Simulation summary

- Hf2OsIn (P4/mmm, #123): DFT-HSE06 formation energy from the elements -0.44 eV atom⁻¹